Compound, Space group, System, Theory, Average nearest-neighbor distance [Å], Minimum first-shell distance around Sr [Å], Largest Sr–ligand distance in the first coordination shell [Å]
Ru2Sr3O5Br2, I4/mmm, "(001) plane strained biaxially by +3%, remaining dimensions unchanged", DFT-PBEsol, 2.307, 2.512, 2.919